Computed values

## Zr(AsO4)F in C2/m, at 300 K
r²SCAN results
a-axis lattice thermal conductivity of a single 100 nm grain: 3.9 W/(m K)
intragrain lattice thermal conductivity along b for a grain size of 100 nm: 3.4 W/(m K)
single-grain lattice thermal conductivity κl (c axis, 100 nm grain): 3.2 W/(m K)